hydroxylated ZrO2(-111) in the monoclinic phase, with 4.5 bridging OH/nm², reaction RuCpEt(CO)2 → Ru(C5H5)(CO)2* + Et* (RuCpEt(CO)2 = dicarbonyl(cyclopentadienyl)(ethyl)ruthenium), simulation cell cross-section 1.33 nm²; rev-vdW-DF2//r²SCAN+rVV10 (remark: r2SCAN+rVV10 missed its lab check on barriers; a higher saddle may lie on the way; a lower path may exist; the saddle covers only part of the step); activation barrier from the adsorbed state: 1.99 eV; TS energy relative to separated reactants: 1.27 eV
low-cristobalite SiO2(101) (single-silanol coverage: 4.9 nm⁻²), band of the O-H stretch of OH bonded to Si (the higher in wavenumber of 2 such; 2 modes per cell) at the reacting site after the step Hf-O-H* + HfCl4 → Hf-O-HfCl3* + HCl (earlier: HfCl4 binds at O-H and loses Cl as HCl, then H2O replaces the grafted group's Cl with OH, releasing HCl (three times)), supercell cross-section 1.6 nm²; r²SCAN+rVV10 (remark: such values missed their lab check in r2SCAN+rVV10; the product may have lower forms); ν̃_harm of the band's lowest-wavenumber component: 3781 cm-1; highest harmonic normal-mode frequency within the band: 3807 cm-1; harmonic wavenumber for polarization perpendicular to the surface: 3786 cm-1; ν̃_harm for in-plane polarised light: 3795 cm-1
clean GaN(10-10), band of the N-H stretch of NH bonded to three Ga (one mode per cell) at the reacting site after the step H2O(g) → OH* + H* (at two bonded surface atoms (bare Ga and bare N)), supercell cross-section 1.3 nm²; DFT (PBEsol) (remark: not checked against measurements; the product may have lower forms; rough, from few k-points); integrated IR absorption intensity per cell, summed over both in-plane polarisations: 0.4 km/mol
gas-phase formation of SiCl4 and BHCl2 from SiHCl3 and BCl3 via ligand exchange; transition-state theory with Eckart tunneling on r²SCAN-D4//ωB97X-D3(BJ) (remark: not checked against measurements); log10(k_∞/cm³ molecule⁻¹ s⁻¹) at 100 °C: -30.1; log10(k_∞/cm³ molecule⁻¹ s⁻¹) at 200 °C: -26.8; log10(k_∞/cm³ molecule⁻¹ s⁻¹) at 300 °C: -24.6; log10(k_∞/cm³ molecule⁻¹ s⁻¹) at 400 °C: -23.1
the reaction CH2CHCO* → CHCHCO* + H* on Co(0001); optB88-vdW//rev-vdW-DF2 (remark: the same calculation in rev-vdW-DF2 missed its lab check); activation barrier relative to the adsorbed reactant: 0.45 eV
reaction of HfF4 with N2H4 to form Hf(NH2NH)F3 and HF in the gas phase; ωB97X-D3(BJ); entropy change of the reaction at 298 K and 1 bar: -8.7 J/(mol K); zero-point energy correction to the reaction enthalpy: -7.7 kJ/mol
the gas-phase dissociative ionization e⁻ + SiHFI2 → SiHFI + I⁺ + 2 e⁻; r²SCAN-D4//ωB97X-D3(BJ) (remark: not checked against measurements); 0 K thermochemical limit for the reaction: 13.45 eV
one Cl atom replacing one O atom in a-InGaZnO4 cooled at a rate of 3 K ps⁻¹, site average, E_F at the conduction-band edge, referenced to ½Cl2 and ½O2; HSE06 (relaxed in HSE06) (remark: a learned potential made the glass; not checked against measurements; some of its traps are shallow in r2SCAN, and may ionise in a larger cell); E_form, charge state -1: 3.40 eV
2H-WS2 (P63/mmc), interstitial Fe; hybrid DFT (HSE06) (remark: a lower state may be missing; less sure for a partly filled d or f shell; a charge may not be stable; this method missed its lab check); ε(2+/+) − E_v: 0.22 eV; E_c − ε(2+/+): 1.37 eV
Si–Si bond-breaking reaction in H2O solution between HF and an edge Si(OH)F-Si unit of the H-saturated Si10 cage representing a silicon (100) facet, extra explicit waters: 3, etchant: 1 M, mechanism: associative; ωB97M-V/C-PCM//B3LYP-D4 (remark: this method missed its lab check; in ωB97M-V/SMD it lies below a neighboring minimum, so is no barrier from that side); Gibbs free energy of TS3 (2 H transfers) relative to the separated reactants at 25 °C: 52.5 kJ/mol
the gas-phase dissociation InH3(NMe3) → InH2(NMe3) + H; PBE0-D3(BJ)//ωB97X-D3(BJ) (remark: not checked against measurements); bond cleavage energy at 0 K: 3.05 eV
YOsB4 (Pbam, #55), r2SCAN cell and atomic positions, with b > a > c; hybrid DFT (HSE06); Sharvin conductance per unit area through the (111) plane: 0.214 ×10¹⁵ S/m²
aqueous cleavage of the Si-P bond of SiH2(OH)-PH2 (a cluster model of phosphorus-doped silicon) by HF, extra explicit waters: 3, etchant: 1 M, mechanism: associative; ωB97M-V/SMD//B3LYP-D4 (remark: this method missed its lab check); in vacuo electronic energy contribution to the free energy of activation at 25 °C: 20.8 kJ/mol; solvation contribution to the Gibbs free energy of activation (implicit solvent, 25 °C): -21.1 kJ/mol; zero-point energy contribution to the Gibbs free energy of activation at 25 °C: 4.4 kJ/mol; thermal enthalpy contribution to ΔG‡ at 25 °C: -2.0 kJ/mol; −TΔ‡S (25 °C): 52.2 kJ/mol
uncovered (110) face of tungsten, surface W atom (bonded to H and 10 W, and to 2 C of the adsorbate; 0.1 Å above the adsorbate-free surface's top heavy atom) beside reacted GaEt3 (split into C4H10Ga (on W) and C2H5 (on W)), surface concentration Γ = 0.88 nm⁻²; r²SCAN ΔSCF on r²SCAN+rVV10 geometries (remark: its lab check passed, but had no case like this; other products may be lower); E_B(W 4f7/2) (E_F = 0, calibrated to one experimental line): 31.41 eV; XPS chemical shift of W 4f7/2 from the substrate component: 0.02 eV; W 4f7/2 CLS in the initial-state approximation, relative to the substrate peak: 0.15 eV; relaxation contribution to the W 4f7/2 chemical shift with respect to the substrate peak: -0.13 eV
rock salt GaN with Be on 4.17% of the cation sites and O on 4.17% of the anion sites, stress-free, one quasi-random Ga46Be2N46O2 cell; r²SCAN+rVV10; cell volume divided by the number of cation sites: 18.60 Å³
gas-phase dissociation Mg(EtCp) → Mg + EtCp; CCSD(T)//ωB97X-D3(BJ) (remark: not checked against measurements); bond cleavage energy at 0 K: 1.91 eV